Q: What does HSE06 give for a monoclinic Cu2HgSiSeS3(110) slab [Cm] (terminated by a half layer of Hg over Se, from the bulk band edges)?
A: The E_vac − E_CBM is 4.09 eV.